Simulation summary

compound	space group	system	method	cell volume per atom [Å³/atom]
SrMg3SnN4	Cm, no. 8	(001) biaxial strain, ε = +0.75%	SevenNet-0 (machine-learned potential)	14.7